Computed values

Task: estimate the transition-state theory on HSE06-D3(BJ)//r²SCAN+rVV10 with a CCSD(T) cluster correction result for the etch step (*O)2SiCl2 + Cl2(g) → (*O)SiCl3 + *OCl (Cl2 breaking the Si-O back bond; once the site has reacted with 1 HCl) on α-cristobalite SiO2(101) at a single-silanol coverage of 4.9 groups/nm² (1.63 nm² supercell) (remark: r2SCAN+rVV10 missed its lab check on barriers; a lower path may exist).
Answer: decadic logarithm of the barrier-crossing frequency per vacant site in s⁻¹ from the gas at 1 Torr and 25 °C -51.2, decadic logarithm of the barrier-crossing frequency per vacant site in s⁻¹ from the gas at 1 Torr and 250 °C -28.5, decadic logarithm of the barrier-crossing frequency per vacant site in s⁻¹ from the gas at 1 Torr and 600 °C -16.3, log10 of the rate constant in s⁻¹ for passage from the adsorbed state through the TS at 25 °C -46.5, log10 of the rate constant in s⁻¹ for passage from the adsorbed state through the TS at 250 °C -21.6 and log10 of the rate constant in s⁻¹ for passage from the adsorbed state through the TS at 600 °C -8.4

Q: What does transition-state theory on HSE06-D3(BJ)//r²SCAN+rVV10 give for the etch step (*Si)3SiBr + NH3(g) → (*Si)3Si(NH2) + HBr(g) (NH3 replacing Br) on Br-Si(111) surface with each top Si atom singly terminated (1.15 nm² supercell) (remark: r2SCAN+rVV10 missed its lab check on barriers)?
A: The decadic logarithm of the barrier-crossing frequency per vacant site in s⁻¹ from the gas at 1 Torr and 25 °C is -22.5, the decadic logarithm of the barrier-crossing frequency per vacant site in s⁻¹ from the gas at 1 Torr and 250 °C is -12.3, the decadic logarithm of the barrier-crossing frequency per vacant site in s⁻¹ from the gas at 1 Torr and 600 °C is -6.8 and the log10 of the rate constant in s⁻¹ for passage from the adsorbed state through the TS at 25 °C is -16.1.

Q: What does transition-state theory on RPBE//r²SCAN+rVV10 give for the etch step (*Ge)GeF3 + HF(g) → *GeH + GeF4(g) (HF breaking the last Ge-Ge back bond) on Ge(111), with one H on each top Ge atom (1.25 nm² cell) (remark: r2SCAN+rVV10 missed its lab check on barriers)?
A: The decadic logarithm of the barrier-crossing frequency per vacant site in s⁻¹ from the gas at 1 Torr and 25 °C is -30.4, the decadic logarithm of the barrier-crossing frequency per vacant site in s⁻¹ from the gas at 1 Torr and 250 °C is -16.2 and the decadic logarithm of the barrier-crossing frequency per vacant site in s⁻¹ from the gas at 1 Torr and 600 °C is -8.6.

Q: What does transition-state theory on ωB97M-V//r²SCAN+rVV10 give for the etch step (*GeH)(*Si)2Si(OH) + HCl(g) → (*GeH)(*Si)SiCl(OH) + *SiH (HCl breaking the Si-Si back bond) on Si0.5Ge0.5(100), with OH on each dimer's Si and H on its Ge, on alternate sides of the row (at a site where one Si atom starts bonded to O at 1.66, Si at 2.35, Si at 2.37, Ge at 2.47 Å, 1.22 nm² cell) (remark: r2SCAN+rVV10 missed its lab check on barriers; a lower path may exist; one random arrangement of the alloy)?
A: The common logarithm of the reaction frequency per free site in s⁻¹ at 25 °C, gas supplied at 1 Torr is -17.9, the common logarithm of the reaction frequency per free site in s⁻¹ at 250 °C, gas supplied at 1 Torr is -9.0, the common logarithm of the reaction frequency per free site in s⁻¹ at 600 °C, gas supplied at 1 Torr is -4.2, the lg(k/s⁻¹) at 25 °C, reactant already adsorbed is -14.5, the lg(k/s⁻¹) at 250 °C, reactant already adsorbed is -2.9 and the lg(k/s⁻¹) at 600 °C, reactant already adsorbed is 3.3.

Q: What does transition-state theory on HSE06-D3(BJ)//r²SCAN+rVV10 give for the reaction GeH4(g) → GeH3* + H* (dissociative adsorption; GeH3 goes to the Ga atom and H to the As atom) at two bonded surface atoms (bare Ga and bare As) on clean GaAs(110) surface (surface cell area 1.35 nm²) (remark: r2SCAN+rVV10 missed its lab check on barriers)?
A: The log10 of the number of barrier crossings per second per free site from the gas at 1 Torr, 400 °C is -1.9, the log10 of the number of barrier crossings per second per free site from the gas at 1 Torr, 550 °C is -0.9, the log10 of the number of barrier crossings per second per free site from the gas at 1 Torr, 700 °C is -0.1, the common logarithm of the rate constant in s⁻¹ for the adsorbed reactant to cross the barrier at 400 °C is 4.1, the common logarithm of the rate constant in s⁻¹ for the adsorbed reactant to cross the barrier at 550 °C is 5.7 and the common logarithm of the rate constant in s⁻¹ for the adsorbed reactant to cross the barrier at 700 °C is 6.8.

Task: estimate the transition-state theory on rev-vdW-DF2//r²SCAN+rVV10 result for the reaction O-Ti(OiPr)3* + H2O → O-Ti(OH)(OiPr)2* + iPrOH (co-reactant's ligand exchange; following O-H* + Ti(OiPr)4 → O-Ti(OiPr)3* + iPrOH; the grafted Ti is bonded to two O and one OH of the surface) on amorphous Ta2O5 with 4.7 OH/nm² (surface cell area 1.27 nm²) (remark: r2SCAN+rVV10 missed its lab check on barriers; one patch of a glass that a learned potential made; the barrier may be largely the molecule's release from another site; the products lie above the transition state).
Answer: log10 of the number of barrier crossings per second per free site from the gas at 1 Torr, 100 °C 0.0, log10 of the number of barrier crossings per second per free site from the gas at 1 Torr, 200 °C 0.4, log10 of the number of barrier crossings per second per free site from the gas at 1 Torr, 300 °C 0.7, log10 of the number of barrier crossings per second per free site from the gas at 1 Torr, 400 °C 0.9, common logarithm of the rate constant in s⁻¹ for the adsorbed reactant to cross the barrier at 100 °C 3.4 and common logarithm of the rate constant in s⁻¹ for the adsorbed reactant to cross the barrier at 200 °C 5.3

Q: What does transition-state theory on ωB97M-V//r²SCAN+rVV10 give for the etch step *PH + HCl(g) → Cl (on 2 In) + *PH-H (HCl splitting its H-Cl bond) on InP(100)-(2 × 2) P-dimer surface, each dimer holding one H (surface unit cell of 1.39 nm²) (remark: not checked against measurements)?
A: The common logarithm of the reaction frequency per free site in s⁻¹ at 25 °C, gas supplied at 1 Torr is -4.4, the common logarithm of the reaction frequency per free site in s⁻¹ at 250 °C, gas supplied at 1 Torr is -1.2, the common logarithm of the reaction frequency per free site in s⁻¹ at 600 °C, gas supplied at 1 Torr is 0.6, the lg(k/s⁻¹) at 25 °C, reactant already adsorbed is -0.7, the lg(k/s⁻¹) at 250 °C, reactant already adsorbed is 4.9 and the lg(k/s⁻¹) at 600 °C, reactant already adsorbed is 7.9.

Q: What does transition-state theory on RPBE//r²SCAN+rVV10 give for the etch step (*C)2(*CF)CF + HF(g) → (*C)2CF2 + *CHF (HF breaking the C-C dimer bond) on diamond(100)-(2×1) with each dimer atom capped by one F (1.01 nm² supercell) (remark: r2SCAN+rVV10 missed its lab check on barriers)?
A: The decadic logarithm of the barrier-crossing frequency per vacant site in s⁻¹ from the gas at 1 Torr and 25 °C is -113.4, the decadic logarithm of the barrier-crossing frequency per vacant site in s⁻¹ from the gas at 1 Torr and 250 °C is -63.7 and the decadic logarithm of the barrier-crossing frequency per vacant site in s⁻¹ from the gas at 1 Torr and 600 °C is -37.2.

Task: estimate the transition-state theory on RPBE//r²SCAN+rVV10 result for the etch step CCl4(g) → CCl3 (near the surface, with no covalent bond to it) + Cl (on 2 Zr), where the CCl3 is held as a cation (CCl4 breaking its C-Cl bond) on bare monoclinic ZrO2(001) (1.07 nm² cell) (remark: not checked against measurements; the saddle may be that of another motion; the surface is metastable, as it has a lower form).
Answer: common logarithm of the reaction frequency per free site in s⁻¹ at 25 °C, gas supplied at 1 Torr -19.9, common logarithm of the reaction frequency per free site in s⁻¹ at 250 °C, gas supplied at 1 Torr -10.6 and common logarithm of the reaction frequency per free site in s⁻¹ at 600 °C, gas supplied at 1 Torr -5.5

Q: What does transition-state theory on HSE06-D3(BJ)//r²SCAN+rVV10 give for the reaction N-H* + BMe3 → N-BMe2* + CH4 (first ligand exchange) on β-Si3N4(0001) with NH2 at 6.0 × 10¹⁴ cm⁻² and NH at 6.0 × 10¹⁴ cm⁻² (1.50 nm² surface cell) (remark: r2SCAN+rVV10 missed its lab check on barriers)?
A: The log10 of the number of barrier crossings per second per free site from the gas at 1 Torr and 100 °C is -8.7, the log10 of the number of barrier crossings per second per free site from the gas at 1 Torr and 200 °C is -7.0, the log10 of the number of barrier crossings per second per free site from the gas at 1 Torr and 300 °C is -5.9, the log10 of the number of barrier crossings per second per free site from the gas at 1 Torr and 400 °C is -5.1, the lg(k/s⁻¹) for passage over the barrier from the adsorbed state at 100 °C is -6.4 and the lg(k/s⁻¹) for passage over the barrier from the adsorbed state at 200 °C is -2.2.

Task: estimate the transition-state theory on ωB97M-V//r²SCAN+rVV10 result for the reaction O-H* + SbCl3 → O-SbCl2* + HCl (first ligand exchange) on hydroxylated α-Al2O3(0001), with 15.3 bridging OH per nm² (1.37 nm² cell) (remark: r2SCAN+rVV10 missed its lab check on barriers; a higher saddle may lie on the way).
Answer: log10 of the number of barrier crossings per second per free site from the gas at 1 Torr, 200 °C 0.6, log10 of the number of barrier crossings per second per free site from the gas at 1 Torr, 300 °C 0.7, log10 of the number of barrier crossings per second per free site from the gas at 1 Torr, 400 °C 0.8, common logarithm of the rate constant in s⁻¹ for the adsorbed reactant to cross the barrier at 100 °C 0.3, common logarithm of the rate constant in s⁻¹ for the adsorbed reactant to cross the barrier at 200 °C 2.9 and common logarithm of the rate constant in s⁻¹ for the adsorbed reactant to cross the barrier at 300 °C 4.7